compound, space group, functional, net spin moment [μB/atom]
rhombohedral TiW₃MoC₅, "R3m, No. 160", r2SCAN, 0.00
orthorhombic Ba₂Be₂HfO₆, "C222, No. 21", r2SCAN, 0.00
trigonal Li₃NiFe₅F₁₈, "P321, No. 150", r2SCAN+U, 0.78
cubic Mg₂HfO₄, "Fd3̄m, No. 227", r2SCAN+U, 0.00
sphalerite zinc selenide, -, HSEsol, 0.00
rhombohedral Ba₂PBr, "R3̄m, No. 166", r2SCAN, 0.00
hexagonal LaAu₂Bi, "P6₃/mmc, No. 194", r2SCAN, 0.00
orthorhombic silicon diphosphide, "Pnma, No. 62", r2SCAN+rVV10, 0.00